Computed values

Calculations on spinel MgY2S4 with HSEsol yield a net moment of 0.00 μB/atom. With r²SCAN+rVV10, we obtain for GaS2 (Ima2) a net moment of 0.00 μB/atom. With r2SCAN meta-GGA, we obtain for NiFe6Mn (P-6m2) a net moment of 1.64 μB/atom. With r²SCAN+rVV10, we obtain for Cs12GaGe4NbS18 (Cm) a net moment of 0.00 μB/atom. With r²SCAN+U+rVV10, we obtain for Fe3TeI5 (Cm) (remark: the magnetic order is undecided) a net moment of 0.11 μB/atom. With r2SCAN meta-GGA, we obtain for Ta3ScN6 (P2_1/c) a net moment of 0.00 μB/atom. With r2SCAN meta-GGA, we obtain for Sn2ZnV2 (C2/m) a net moment of 0.00 μB/atom. With r2SCAN meta-GGA, we obtain for Zr7C2 (P3) a net moment of 0.00 μB/atom.